DFT results

Al2BiYO6(10-11) slab in R3, no. 146 by DFT (r2SCAN) => surface energy γ 1.38 J m-2